| Crystal | Symmetry | Case | Method | Remark | Result | observed |
|---|---|---|---|---|---|---|
| 4H-SiC | P63mc | F substitutional on C, 4H polytype, off-center F on the hexagonal C site, charge state -1, free-carrier scattering neglected, defect concentration 1×10²⁰ cm⁻³, directionally averaged | PBEsol (partly with r²SCAN force constants) + T-matrix and Boltzmann transport | the same calculation in r2SCAN missed its lab check on dopants that give free carriers; the defect's scattering is probably a little low; from a small supercell, whose images affect the defect strongly | lattice thermal conductivity at 200 K 237 W/(m K); lattice thermal conductivity at 400 K 109 W/(m K); lattice thermal conductivity at 600 K 76.3 W/(m K) | - |
| alpha-Al2O3 | R-3c | Ru substitutional on Al, charge state -1, free-carrier scattering neglected, defect concentration 1 × 10²⁰ cm⁻³, directionally averaged | HSE06 (partly with r²SCAN force constants) + T-matrix and Boltzmann transport | the same calculation in r2SCAN missed its lab check on dopants that give free carriers; the defect's scattering is probably a little low | lattice thermal conductivity at 200 K 47.0 W/(m K); lattice thermal conductivity at 400 K 21.2 W/(m K); lattice thermal conductivity at 600 K 14.4 W/(m K) | - |
| cubic diamond (C) | - | O interstitial, defect conc. 1E20/cm³, charge 0 | r²SCAN + T-matrix and Boltzmann transport | this method missed its lab check; rough, as an atom is too loosely held to be harmonic | lattice thermal conductivity at 200 K 1770 W/(m K); lattice thermal conductivity at 400 K 715 W/(m K); lattice thermal conductivity at 600 K 543 W/(m K) | - |
| zinc blende AlAs | - | Se substitutional on As, charge state +1, free-carrier scattering neglected, defect concentration 1 × 10²⁰ cm⁻³ | r²SCAN + T-matrix and Boltzmann transport | this method missed its lab check on dopants that give free carriers; the defect's scattering is probably a little low; the change in the bonds probably reaches beyond the atoms calculated | lattice thermal conductivity at 200 K 141 W/(m K); lattice thermal conductivity at 400 K 62.6 W/(m K); lattice thermal conductivity at 600 K 38.0 W/(m K) | - |
| zinc blende GaP | F-43m | Mo substitutional on Ga, 1 × 10^20 defects per cm^3, each with charge +1 and 2 unpaired electrons, no phonon scattering by free carriers | r²SCAN + T-matrix and Boltzmann transport | this method missed its lab check on dopants that give free carriers; the defect's scattering is probably a little low; leaves out scattering by the defect's spin or reorientation | lattice thermal conductivity at 200 K 94.0 W/(m K); lattice thermal conductivity at 400 K 49.6 W/(m K); lattice thermal conductivity at 600 K 33.3 W/(m K) | - |
| B4 ZnO | - | Na substitutional on Zn, charge state -1, free-carrier scattering neglected, defect concentration 1 × 10²⁰ cm⁻³, directionally averaged | HSE06 (partly with r²SCAN force constants) + T-matrix and Boltzmann transport | the same calculation in r2SCAN missed its lab check on dopants that give free carriers; the defect's scattering is probably a little low | lattice thermal conductivity at 200 K 71.0 W/(m K); lattice thermal conductivity at 400 K 32.4 W/(m K); lattice thermal conductivity at 600 K 20.2 W/(m K) | - |
| MgO | Fm-3m | Co substitutional on Mg, charge state +1, free-carrier scattering neglected, defect concentration 1 × 10²⁰ cm⁻³ | r²SCAN + T-matrix and Boltzmann transport | this method missed its lab check on dopants that give free carriers; the defect's scattering is probably a little low | lattice thermal conductivity at 200 K 73.0 W/(m K); lattice thermal conductivity at 400 K 34.9 W/(m K); lattice thermal conductivity at 600 K 22.4 W/(m K) | - |
| BN | F-43m | interstitial Ni, charge +2, 2 unpaired electrons, no free-carrier scattering, 1e20 defects/cm³ | PBEsol (partly with r²SCAN force constants) + T-matrix and Boltzmann transport | the same calculation in r2SCAN missed its lab check on dopants that give free carriers; the defect's scattering is probably a little low; leaves out scattering by the defect's spin or reorientation; rough, as a distortion around the defect is nearly unstable | lattice thermal conductivity at 200 K 379 W/(m K); lattice thermal conductivity at 400 K 227 W/(m K); lattice thermal conductivity at 600 K 202 W/(m K) | - |
| cubic GaAs | - | - | r²SCAN + Boltzmann transport (3- and 4-phonon and isotope scattering) | only informally compared with measurements | lattice thermal conductivity at 200 K 69.5 W/(m K); lattice thermal conductivity at 300 K 42.6 W/(m K); lattice thermal conductivity at 400 K 30.3 W/(m K); lattice thermal conductivity at 600 K 18.8 W/(m K) | thermal conductivity 0.46 W/(cm K), or 46 W/(m K) (high resistivity) |
| zinc blende AlP | F-43m | - | HSE06 (partly with r²SCAN force constants) + Boltzmann transport (3- and 4-phonon and isotope scattering) | only informally compared with measurements | lattice thermal conductivity at 200 K 191 W/(m K); lattice thermal conductivity at 300 K 105 W/(m K); lattice thermal conductivity at 400 K 72.1 W/(m K); lattice thermal conductivity at 600 K 43.6 W/(m K) | thermal conductivity 92 W/(m K) (sphalerite, 300 K) |
| c-BAs | - | O substitutional on As, charge state +1, off-center O, free-carrier scattering neglected, defect concentration 1×10²⁰ cm⁻³ | r²SCAN + T-matrix and Boltzmann transport | this method missed its lab check on dopants that give free carriers | lattice thermal conductivity at 200 K 137 W/(m K); lattice thermal conductivity at 400 K 84.4 W/(m K); lattice thermal conductivity at 600 K 67.3 W/(m K) | - |
| 2H-AlN | - | V_N, charge state +1, free-carrier scattering neglected, defect concentration 1 × 10²⁰ cm⁻³, directionally averaged | r²SCAN + T-matrix and Boltzmann transport | this method missed its lab check on dopants that give free carriers; the defect's scattering is probably a little low; a lower structure may have been missed; this charge state may not be the stable one | lattice thermal conductivity at 200 K 295 W/(m K); lattice thermal conductivity at 400 K 137 W/(m K); lattice thermal conductivity at 600 K 93.3 W/(m K) | - |
| ZnInGaO4 | R3m | V_Ga, ordered approximant, 1e20 defects/cc, each with charge -3, excl. free-carrier scattering, directional avg. | PBEsol (partly with r²SCAN force constants) + T-matrix and Boltzmann transport | the same calculation in r2SCAN missed its lab check on dopants that give free carriers; the defect's scattering is probably a little low; the real, disordered material conducts heat much less well; a lower structure may have been missed; this charge state may not be the stable one | lattice thermal conductivity at 200 K 24.3 W/(m K); lattice thermal conductivity at 400 K 12.2 W/(m K); lattice thermal conductivity at 600 K 8.26 W/(m K) | - |
| α-Ge | - | substitutional Y, charge state -1, off-center Y, free-carrier scattering neglected, defect concentration 1×10²⁰ cm⁻³ | HSE06 (partly with r²SCAN force constants) + T-matrix and Boltzmann transport | the same calculation in r2SCAN missed its lab check on dopants that give free carriers; from a small supercell, whose images affect the defect strongly; rough, as an atom is too loosely held to be harmonic | lattice thermal conductivity at 200 K 30.2 W/(m K); lattice thermal conductivity at 400 K 19.5 W/(m K); lattice thermal conductivity at 600 K 14.9 W/(m K) | - |
| beta-Ga2O3 | C2/m | V_O, orientation-averaged, oxygen site of coordination number 4, charge state +2, defects at 1E20/cm3, phonon scattering by carriers ignored | r²SCAN + T-matrix and Boltzmann transport | this method missed its lab check on dopants that give free carriers; the defect's scattering is probably a little low; a lower structure may have been missed; this charge state may not be the stable one | lattice thermal conductivity at 200 K 23.0 W/(m K); lattice thermal conductivity at 400 K 11.5 W/(m K); lattice thermal conductivity at 600 K 7.78 W/(m K) | - |
| wurtzite GaN | P63mc | Ag on Ga's site, charge -2, no free-carrier scattering, 1e20 defects/cm³, averaged over directions | r²SCAN + T-matrix and Boltzmann transport | this method missed its lab check on dopants that give free carriers; the defect's scattering is probably a little low | lattice thermal conductivity at 200 K 128 W/(m K); lattice thermal conductivity at 400 K 73.7 W/(m K); lattice thermal conductivity at 600 K 55.0 W/(m K) | - |
| zinc blende InAs | - | P substitutional on As, defect conc. 1E20/cm³, charge 0 | PBEsol (partly with r²SCAN force constants) + T-matrix and Boltzmann transport | the same calculation in r2SCAN missed its lab check; the host's gap nearly or wholly closes in this functional | lattice thermal conductivity at 200 K 30.3 W/(m K); lattice thermal conductivity at 400 K 13.1 W/(m K); lattice thermal conductivity at 600 K 7.87 W/(m K) | - |
| zinc blende Ge0.5Si0.5 | - | Sb substitutional on Si, ordered structure, +1 charge state, defect concentration 1×10²⁰ cm⁻³, electron-phonon scattering neglected | PBEsol (partly with r²SCAN force constants) + T-matrix and Boltzmann transport | the same calculation in r2SCAN missed its lab check on dopants that give free carriers; the real, disordered material conducts heat much less well | lattice thermal conductivity at 200 K 68.9 W/(m K); lattice thermal conductivity at 400 K 39.0 W/(m K); lattice thermal conductivity at 600 K 28.0 W/(m K) | - |
| beta-Si3N4 | - | V_N, isotropic average, 1×10²⁰ cm⁻³ defects in charge state +1 on 6h N sites, electron-phonon scattering excluded | HSE06 (partly with r²SCAN force constants) + T-matrix and Boltzmann transport | the same calculation in r2SCAN missed its lab check on dopants that give free carriers; the defect's scattering is probably a little low; this method makes the pure crystal's conductivity far too high; a lower structure may have been missed; this charge state may not be the stable one | lattice thermal conductivity at 200 K 111 W/(m K); lattice thermal conductivity at 400 K 67.6 W/(m K); lattice thermal conductivity at 600 K 49.3 W/(m K) | - |
| zinc blende BP | - | Ge substitutional on P, charge state -1, free-carrier scattering neglected, defect concentration 1 × 10²⁰ cm⁻³ | r²SCAN + T-matrix and Boltzmann transport | this method missed its lab check on dopants that give free carriers | lattice thermal conductivity at 200 K 326 W/(m K); lattice thermal conductivity at 400 K 147 W/(m K); lattice thermal conductivity at 600 K 103 W/(m K) | - |
| baddeleyite-type HfO2 | - | Na substitutional on Hf, charge state -3, free-carrier scattering neglected, defect concentration 1 × 10²⁰ cm⁻³, directionally averaged | PBEsol (partly with r²SCAN force constants) + T-matrix and Boltzmann transport | the same calculation in r2SCAN missed its lab check on dopants that give free carriers; the defect's scattering is probably a little low; the host's anharmonic force constants fit less well than usual | lattice thermal conductivity at 200 K 14.8 W/(m K); lattice thermal conductivity at 400 K 7.96 W/(m K); lattice thermal conductivity at 600 K 5.65 W/(m K) | - |
| zinc blende CdTe | - | - | r²SCAN + Boltzmann transport (3- and 4-phonon and isotope scattering) | well above measurements, though those samples conduct poorly | lattice thermal conductivity at 200 K 10.2 W/(m K); lattice thermal conductivity at 300 K 6.11 W/(m K); lattice thermal conductivity at 400 K 4.22 W/(m K); lattice thermal conductivity at 600 K 2.44 W/(m K) | thermal conductivity 5.85 W/(m K) (sphalerite, 300 K) |
| diamond cubic Si | Fd-3m | B interstitial, charge state +1, free-carrier scattering neglected, defect concentration 1 × 10²⁰ cm⁻³ | r²SCAN + T-matrix and Boltzmann transport | this method missed its lab check on dopants that give free carriers | lattice thermal conductivity at 200 K 192 W/(m K); lattice thermal conductivity at 400 K 83.6 W/(m K); lattice thermal conductivity at 600 K 54.7 W/(m K) | - |
| wurtzite BeO | - | Ge substitutional on Be, defect charge q = 0, n_def = 1 × 10^20 cm^-3, orientation-averaged | r²SCAN + T-matrix and Boltzmann transport | this method missed its lab check | lattice thermal conductivity at 200 K 133 W/(m K); lattice thermal conductivity at 400 K 105 W/(m K); lattice thermal conductivity at 600 K 80.0 W/(m K) | - |